DFT results

r2SCAN-D4//ωB97X-D3(BJ) predicts that the gas-phase reaction Hf(MeCp)2(CH3)2 + SiH3OH → Hf(OSiH3)(MeCp)2(CH3) + CH4 (second reactant: a molecular model of a lone silanol, in its smallest model; surface modeled: silica) (remark: not checked against measurements) has an enthalpy change of the reaction at 298 K of -199.8 kJ mol⁻¹.
PBEsol predicts that a vacancy on an N site in a TiN(001)/a-Al2O3/TiN(001) stack enriched by 5.2 O atoms per square nanometre (4.3 Å inside the electrode from interface 1, at a site bonded to 6 Ti, 8.6×10¹³ per cm²) (remark: one site in one model; only its sign was checked against measurements) has an electron injection barrier shift (positive = EWF increase) of -0.02 eV.
optB88-vdW//rev-vdW-DF2 predicts that CH3CHCHC* → CH2CHCHC* + H* on the Al-terminated θ-CuAl2(001) surface (remark: not checked against measurements) has a surface reaction energy ΔE, each adsorbate in its own cell of 0.17 eV.
ωB97M-V//ωB97X-D3(BJ) gives the dissociation of ClNO into NCl and O in the gas phase (remark: not checked against measurements) a 0 K bond dissociation energy of 5.27 eV.
r2SCAN predicts that an O atom (bonded to 3 Ga; to 1 In and 2 Ga without the defect; 3.24 Å from the defect) at interstitial H (charge -1; as a hydroxyl; nearest metals In at 2.6 Å, Zn at 2.6 Å, Ga at 2.7 Å, Ga at 2.8 Å and In at 3.0 Å) in non-crystalline InGaZnO4 (remark: not checked against measurements; a learned potential made the glass; metals trap two of the electrons, and in HSE06 such forms are almost never as stable as charge +1; includes a lasting rearrangement of the glass; without the cell's charged background, about 0.2 eV higher per unit of positive charge; with the core hole its sign may differ) has an initial-state ΔBE(O 1s) vs. the O mean in the defect-free film of -0.14 eV and an initial-state ΔBE(O 1s) vs. the same atom without the defect of 0.01 eV.
r2SCAN+rVV10 predicts that one NH3 molecule in a-SiN:H ([H] = 20 at.%, cell composition Si44N62H26) (at one cell's bottleneck, in a ring of 6 Si and 6 N atoms, centred 0.63 Å from the nearest atom of the undisturbed glass, closest contact H to N 1.76 Å, at the transition state) (remark: the glass is a bond-switching model; for the intact gas, which may also react with the glass) has a highest harmonic frequency of the guest (host atoms fixed) of 3440 1/cm, a rigid-host harmonic frequency ω of guest mode 2 (in descending order of frequency) of 3370 1/cm, a 3rd highest harmonic eigenfrequency of the guest with the glass immobilised of 3120 1/cm, a guest harm. vib. freq. (4th highest, glass fixed) of 1640 1/cm, a guest harm. vib. freq. (5th highest, glass fixed) of 1510 1/cm and a guest harm. vib. freq. (6th highest, glass fixed) of 1430 1/cm.
r2SCAN+rVV10 gives a Cl atom (in Cl4Ta; bonded to Ta) of the adsorbed product of the step O-H* + TaCl5 → O-TaCl4* + HCl on (101)-oriented α-cristobalite SiO2 with a single-silanol surface concentration of 4.9 × 10¹⁴ cm⁻² (coverage 0.61 per nm²) (remark: the product may have lower forms) a chlorine–tantalum bond length of 2.26 Å and a vertical offset Δz from the highest non-H atom of the pre-adsorption surface of 2.7 Å.
RPBE//r2SCAN+rVV10 predicts that the removal of one surface atom as PF3(g) on initially bare InP(110), after adsorbing 20.4 F per nm² (1.47 nm² cell) (remark: not checked against measurements; a rebuilt layer, which a real surface needn't reach; an upper bound) has an energy of removal at the most favourable site found, using surface ligands where any are needed of -0.49 eV.
r2SCAN+rVV10 predicts that a Mo atom (in C12H10Mo; bonded to 10 C, and to 2 Ru of the surface) of reacted Mo(C6H6)2 (split into C12H10Mo (on Ru) and 2 × H (on Ru)) on uncovered (0001) face of ruthenium (coverage 0.99 per nm²) (remark: other products may be lower) has a length of the shortest molybdenum–carbon bond of 2.23 Å, a longest Mo–C bond length of 2.42 Å, a shortest Mo–Ru_surf bond distance of 2.62 Å, a longest Mo–Ru bond length to the surface of 3.02 Å and a vertical offset Δz from the highest non-H atom of the pre-adsorption surface of 2.5 Å.
scalar-relativistic PBE0 gives the Cu–Pb pair (neutral atoms, isolated) (lowest electronic state found, classical scattering by the repulsive part of the potential, by centre-of-mass energy) (remark: not checked against measurements) a transport cross section at 100 eV of 4.72 Å², a transport cross section at 300 eV of 3.07 Å², a transport cross section at 1000 eV of 1.73 Å² and a transport cross section at 3000 eV of 0.958 Å².
r2SCAN gives GaAs (F-43m) with a substitutional germanium concentration of 1.4×10²¹ cm⁻³ (6.25% of the arsenic sublattice) (periodic array of neutral dopants, at the undoped r2SCAN lattice, no spin-orbit coupling) (remark: not checked against measurements) a band velocity renormalization v/v_undoped at the Fermi surface (corrected for Brillouin-zone folding) of 1.03, a spectral weight retained by the unfolded band at E_F of 78 %, a Ge-derived fraction of the band at the Fermi level E_F of 12 % and a site-projected band weight at the Fermi surface (replaced atom, before doping) of 4.5 %.
RPBE//rev-vdW-DF2 predicts that dissociation of adsorbed BH2OC(CH3)(CHC(CH3)(O)) into acac* and BH2* on Mo(110) (acac: acetylacetonate) (remark: not checked against measurements) has a surface reaction energy ΔE, each adsorbate in its own cell of -0.53 eV.
optB88-vdW//rev-vdW-DF2 predicts that the reaction COOH* → CO2* + H* on Si-terminated IrSi(011) (axes b < a < c) (remark: not checked against measurements) has a surface reaction energy ΔE, each adsorbate in its own cell of -0.11 eV.
r2SCAN+rVV10 predicts that an inhibitor layer of pinacolborane (bound by HBpin + H* → BC6H12O2* + H2) on amorphous Al2O3 with 7.2 OH per nm² (1.11 nm² cell, 0.9 molecules per nm²) (remark: one patch of a glass that a learned potential made; the slab has a lower form) has a fractional surface coverage by the molecules' van der Waals spheres of 0.31, a largest opening diameter of 7.9 Å and an average layer height above the surface, taken at the molecules' uppermost atoms of 4.7 Å.
PBEsol + a wind-force scattering model gives the jump of one host Ru atom into a neighboring Ru vacancy in RuAl (Pm-3m) (2.98 Å jump with fractional vector 1, 0, 0) (remark: the same calculation in r2SCAN missed its lab check; its sign is often wrong in transition metals) a wind effective charge–resistivity product K for current along the hop direction (negative if the atom is pushed with the electrons) of -139 μΩ cm.
r2SCAN+rVV10 predicts that Sc-doped rocksalt AlN with 27.1% of the cation sites substituted (stress-free, one quasi-random Al35Sc13N48 cell) has an average Bader charge per Al atom of 2.53 e, an average Bader charge per Sc atom of 1.89 e and an average Bader charge per N atom of -2.36 e.
rev-vdW-DF2//r2SCAN+rVV10 predicts that the reaction SiMe2(nBu)(NMe2) → C8H20NSi* + H* (by C-H scission, on the surface's metal atoms; SiMe2(nBu)(NMe2) = butyl(dimethylamino)dimethylsilane) on bare TiN(100) (1.16 nm² cell) (remark: not checked against measurements) has a ΔE_rxn (separated reactants → adsorbed products) of -0.84 eV.
r2SCAN on HSE06 geometries predicts that an oxygen divacancy (V_O–V_O) in m-zirconium dioxide (charge +1, spin 1/2, on the O site with 4 Zr at a mean 2.21 Å and the O site with 3 Zr at a mean 2.09 Å, about C1 symmetry, nucleus: Zr with 5 O at 2.03 to 2.23 Å, 3.47 Å from the atom with the most spin) (remark: hardly checked against measurements for such a metal; much of the isotropic part may be the PAW potential's error; the isotropic part is numerically unsure by about 3 MHz; the orbital term is left out, and may be large; the isotropic part lacks core polarization; in a test radical the isotropic part was over 25% off the all-electron value) has a ⁹¹Zr isotropic hyperfine coupling constant of -20.9 MHz.
r2SCAN with spin–orbit coupling + Boltzmann transport with a constant mean free path gives Sn2K (P6_3/mmc) (r2SCAN structure) (remark: the same calculation in r2SCAN missed its lab check) an ordinary Hall effect (OHE) coefficient in a weak a-axis magnetic field at 295 K (negative for electrons) of -0.173 ×10⁻¹⁰ m³/C, an ordinary Hall resistivity per unit field ρ_H/B at 295 K for weak B along c (negative for electron-like conduction) of -4.11 ×10⁻¹⁰ m³/C and a direction-averaged ordinary low-field Hall coefficient R_H at 295 K (negative for electrons) of -1.48 ×10⁻¹⁰ m³/C.
r2SCAN gives the Mo-F pair (Mo on Cu's site and F on Cu's site) in Cu (Fm-3m) (108-site supercell, 4.58 Å apart, on lattice sites 4.37 Å apart, sharing no host neighbours) a closest F-Cu contact of 2.24 Å and an off-centre shift of fluorine relative to its lattice site of 0.38 Å.
r2SCAN gives an O atom (bonded to 1 In and 3 Zn; 2.81 Å from the defect) (the lower in shift of 2 such) at an O vacancy holding one H (charge -1; as H on metal; the missing O was bonded to 1 In and 3 Zn; nearest metals Zn at 1.8 Å, Zn at 2.2 Å, In at 2.3 Å, Zn at 2.5 Å and Zn at 3.1 Å) in indium zinc oxide (amorphous, 1 In per 5 Zn) (remark: not checked against measurements; a learned potential made the glass; it may ionize in a larger cell; metals trap two of the electrons, and in HSE06 such forms are almost never as stable as charge +1; without the cell's charged background, about 0.2 eV higher per unit of positive charge; with the core hole its sign may differ) an initial-state ΔBE(O 1s) vs. the O mean in the defect-free film of -0.06 eV and an initial-state ΔBE(O 1s) vs. the same atom without the defect of -0.14 eV.
r2SCAN+rVV10//rev-vdW-DF2 predicts that the reaction CH3OH* → CH2OH* + H* on Si-terminated TaSi2(10-12) (remark: not checked against measurements) has a surface reaction energy ΔE, each adsorbate in its own cell of -0.46 eV.
PBEsol gives Hf0.5Zr0.5O2 (polar orthorhombic Pca2₁) doped with Ga on 6.25% of the cation sublattice and charge-balanced by vacancies on 1.56% of O sites ((111) film at +1% biaxial strain, one quasi-random Hf15Zr15Ga2O63 cell, uniform polarization reversal with oxygen crossing the cation planes, through Pbcm) (remark: not checked against measurements) a transition-state energy for polarization switching, relative to the initial polar state of 149.3 meV per formula unit, an energy of the polarization-reversed state with respect to the starting state, for a fixed dopant arrangement of 8.8 meV per formula unit and a switched charge density along c divided by two (P_s) of 71.7 μC/cm².
r2SCAN with HSE06 band edges predicts that C at an interstitial site (C_i) in B-tantala (C2/c) (in the growth that favours it most, with chemical potentials relative to the elements of 0 eV for C) (remark: a lower state may be missing; not checked against measurements) has an E_form at the VBM (q = +4) of -8.92 eV, an E_form at the VBM (q = +2) of -1.90 eV, an E_form at the VBM (q = +1) of 1.98 eV, an E_form at the VBM (q = 0) of 4.80 eV, an E_form at the VBM (q = -1) of 8.59 eV and an E_form at the VBM (q = -2) of 12.33 eV.